Within GGA-PBEsol, the (11-20) surface of KAsF6 (R-3) (11.1 Å film) is found to have a VBM depth below vacuum of 9.6 eV.